Simulation summary

Crystal & Space group & System & Theory & Remark & Result \\
\hline
tetragonal PtRh$_9$Ir$_2$ & P4/mmm & neutral H in an interstitial position, 48-atom simulation cell & r2SCAN+SOC & doubtful: the result may have an error that comes from the set-up or the analysis & DOS within ~0.4 eV of E$_F$ 1.230 states/eV per atom \\
AlB2-type ScB$_2$ & P6/mmm & Cl substituting for B, substitution level 1/16 & HSE12s & - & DOS within ~0.4 eV of E$_F$ 0.204 states/eV per atom \\
Y2Pt2Bi & P4/mbm & neutral Y-on-Pt antisite, 30-atom cell & SOGGA & doubtful & DOS within ~0.4 eV of E$_F$ 0.491 states/eV per atom \\
Sr2Mg6Sn3 & P31m & - & r2SCAN meta-GGA & - & DOS within ~0.4 eV of E$_F$ 0.302 states/eV per atom \\
Sr4Zn3Ga & Pmm2 & neutral Zn vacancy (site 3 of 3), 32-atom cell & rev-vdW-DF2 & - & DOS within ~0.4 eV of E$_F$ 0.821 states/eV per atom \\
cubic Cr$_4$MoSc & F$\bar{4}$3m & - & HSE06 hybrid DFT & - & DOS within ~0.4 eV of E$_F$ 0.432 states/eV per atom; shear modulus (VRH average) 70.19 GPa; Hill-averaged Young's modulus 191.4 GPa; c$_{11}$ 295.0 GPa; c$_{12}$ 202.5 GPa; c$_{44}$ 92.84 GPa \\
orthorhombic WNb$_2$TaP$_4$ & Pmm2 & Hf substituting for Nb (site 2 of 2), substitution level 1/8 & DFT (PBEsol) & - & DOS within ~0.4 eV of E$_F$ 0.312 states/eV per atom \\
rhombohedral GaAl$_3$Ag$_4$Mg$_4$Ba$_4$ & R3m & - & r2SCAN meta-GGA & - & DOS within ~0.4 eV of E$_F$ 0.586 states/eV per atom; mixing energy relative to BaMgAgGa and BaMgAgAl in the R3m structure -0.107 meV atom⁻¹ \\
Co3Al3Si & R-3m & Ga substituting for Si, 1 in 4 & DFT (PBEsol) & - & DOS within ~0.4 eV of E$_F$ 0.551 states/eV per atom; spin polarisation near the Fermi level 0.45 %; largest local magnetic moment (spin contribution) 0.337 μB \\
orthorhombic Ir$_4$WV$_3$ & Imm2 & - & r2SCAN meta-GGA & - & DOS within ~0.4 eV of E$_F$ 0.534 states/eV per atom; mixing energy relative to VIr and WIr in the Cmmm structure 6.889 meV atom⁻¹ \\
rhombohedral GaHf$_2$C & R$\bar{3}$m & neutral vacancy on the Hf sublattice, 28-atom simulation cell & TM & - & DOS within ~0.4 eV of E$_F$ 0.416 states/eV per atom \\
Mg4NiZn & Fmmm & Ga substituting for Zn, 1 in 4 & r2SCAN+SOC & - & DOS within ~0.4 eV of E$_F$ 0.382 states/eV per atom \\